When Ba4As2S (I-42d) is calculated with r2SCAN+rVV10, the avg. Bader vol. (Ba) is 28.7 Å^3, the avg. Bader vol. (As) is 42.5 Å^3 and the avg. Bader vol. (S) is 36.6 Å^3. We ran r2SCAN meta-GGA on SrMn2As2 (I4/mmm) and found that its avg. Bader vol. (Sr) is 20.2 Å^3, its avg. Bader vol. (Mn) is 13.9 Å^3 and its avg. Bader vol. (As) is 30.6 Å^3. We ran r2SCAN meta-GGA on ErPdIn (P-62m) and found that its avg. Bader vol. (Er) is 16.4 Å^3, its avg. Bader vol. (Pd) is 24.2 Å^3 and its avg. Bader vol. (In) is 22.9 Å^3. We ran r2SCAN meta-GGA on La5Ru2In (I4/mcm) and found that its size of the In NMR quadrupolar coupling CQ is 126 MHz and its highest ν_NQR(In) is 21.0 MHz. When FeTiRuO6 (P-31c) is calculated with r2SCAN+U, the shortest Ru–O bond length is 1.95 Å, the shortest Ti–O bond length is 1.95 Å and the shortest Fe–O bond length is 2.03 Å. We ran r2SCAN meta-GGA on Hf2In3 (Fdd2) and found that its electric field gradient Vzz at Hf is -11.4 ×10²¹ V/m², its quadrupole asymmetry parameter for hafnium is 0.44, its size of the Hf NMR quadrupolar coupling CQ is 933 MHz and its highest ν_NQR(Hf) is 196 MHz. When TlPF6 (R-3m) is calculated with r2SCAN shifted to the HSE06 gap, the direct absorption onset at α = 1 μm⁻¹ is 7.52 eV, the calculated absorption edge offset above Eg is 0.36 eV, the direct absorption onset at α = 10 μm⁻¹ is 7.67 eV, the α at 589 nm (direct transitions only) is 0.00 per μm and the theoretical maximum power conversion efficiency of a 0.5 μm thick solar cell from direct absorption is 0.0 %. When ordered Zr2.5Ti0.5Pd2 (P4/mmm) is calculated with r2SCAN meta-GGA, the imaginary part of the interband dielectric function at 0.5 eV is 120, the imaginary part of the interband dielectric function at 0.75 eV is 73, the imaginary part of the interband dielectric function at 1 eV is 48, the imaginary part of the interband dielectric function at 1.25 eV is 31, the imaginary part of the interband dielectric function at 1.5 eV is 25 and the imaginary part of the interband dielectric function at 2 eV is 14. When C14H18CdO12S2 (P-1) is calculated with r2SCAN+rVV10, the shortest H–O bond length is 0.98 Å, the shortest H–C bond length is 1.08 Å, the shortest C–O bond length is 1.23 Å, the C–C nearest-neighbor distance is 1.38 Å, the shortest O–S bond length is 1.51 Å and the shortest Cd–O bond length is 2.27 Å. We ran r2SCAN meta-GGA on LaTiP2 (R-3m) and found that its size of the Ti NMR quadrupolar coupling CQ is 7.60 MHz, its highest ν_NQR(Ti) is 1.63 MHz, its electric field gradient Vzz at P is -0.13 ×10²¹ V/m² and its quadrupole asymmetry parameter for phosphorus is 0.00. We ran r2SCAN meta-GGA on AuTiS2 (R-3m) and found that its plasma energy is 3.73 eV, its RMS Fermi velocity is 4.97 ×10⁵ m/s, its electrical resistivity times electron MFP is 17.9 ×10⁻¹⁶ Ω m², its smallest intraband plasma frequency is 3.60 eV, its maximum plasma frequency is 3.98 eV and its ρ × λ (best axis) is 17.7 ×10⁻¹⁶ Ω m². When ordered Cs1.5Na0.5AgAs (Pm) is calculated with r2SCAN+rVV10, the avg. Bader vol. (Cs) is 37.8 Å^3, the avg. Bader vol. (Na) is 13.2 Å^3, the avg. Bader vol. (Ag) is 29.1 Å^3 and the avg. Bader vol. (As) is 41.9 Å^3. When La2AuAl (P21/m) is calculated with r2SCAN meta-GGA, the electric field gradient Vzz at Al is 1.11 ×10²¹ V/m², the quadrupole asymmetry parameter for aluminum is 0.49, the size of the Al NMR quadrupolar coupling CQ is 3.94 MHz and the highest ν_NQR(Al) is 1.13 MHz. We ran HSE06 hybrid DFT on TlYbS2 (R-3m) and found that its magnitude of the largest Yb magnetic moment within atomic spheres is 0.96 μB. When UNiSn (F-43m) is calculated with r2SCAN meta-GGA, the U 6d PDOS per atom integrated over occupied states is 3.0, the barycentre of the filled part of the U 6d band referenced to the Fermi energy is -2.51 eV, the U 5f PDOS per atom integrated over occupied states is 2.8, the barycentre of the filled part of the U 5f band referenced to the Fermi energy is -0.88 eV, the Ni 3d PDOS per atom integrated over occupied states is 8.8 and the barycentre of the filled part of the Ni 3d band referenced to the Fermi energy is -2.16 eV. When LaAuOSe (P4bm) is calculated with r2SCAN meta-GGA, the effective mass of conduction electrons within the a–b plane is 0.40 m₀ and the electron mass parallel to the c-axis is 0.35 m₀. We ran r2SCAN shifted to the HSE06 gap on LiScP2O7 (P21) and found that its long-wavelength index of refraction is 1.60, its high-frequency dielectric constant is 2.57, its n(589 nm) is 1.62, its birefringence in the long-wavelength limit is 0.022, its Δn at 589 nm is 0.023 and its Vd is 66. We ran r2SCAN meta-GGA on La2Ni4RhSi3 (P-4m2) and found that its shortest Ni–Si bond length is 2.33 Å, its shortest Ni–Rh bond length is 2.46 Å and its shortest La–Ni bond length is 3.05 Å. We ran r2SCAN+U+rVV10 on KTi2Br6 (C2/m) and found that its conduction-band density-of-states effective mass is 3.3 m₀, its conduction band effective density of states Nc at 300 K is 1.5e+20 cm⁻³, its energy offset of the next same-spin conduction band is 0.89 eV, its energy of the opposite-spin conduction band minimum above the CBM is 1.70 eV, its effective mass of holes is 4.1 m₀ and its effective hole mass for density of states calculations is 6.6 m₀. We ran HSE06 hybrid DFT on Li6SeBr2Cl2 (C2/m) and found that its calculated band gap Eg is 4.69 eV. We ran r2SCAN+rVV10 on RbTlTeCl6 (P-31c) and found that its electric field gradient Vzz at Te is 0.25 ×10²¹ V/m², its quadrupole asymmetry parameter for tellurium is 0.00, its electric field gradient Vzz at Cl is 17.3 ×10²¹ V/m², its quadrupole asymmetry parameter for chlorine is 0.15, its size of the Cl NMR quadrupolar coupling CQ is 34.3 MHz and its highest ν_NQR(Cl) is 17.2 MHz. We ran r2SCAN+rVV10 on MnSbSe2I (C2/m) and found that its elastic constant C46 is 5.6 GPa. We ran r2SCAN+rVV10 on LiPtBr4 (P21/c) and found that its electron effective mass along the b axis is 3.9 m₀, its electron effective mass along a is 13 m₀ and its me* (⊥ ab) is 36 m₀. We ran r2SCAN meta-GGA on Ca2RhPt3Si4 (P-4m2) and found that its spectral width of the indefinite-permittivity range is 0.21 eV and its interband ε2 averaged over 800–2500 nm is 43.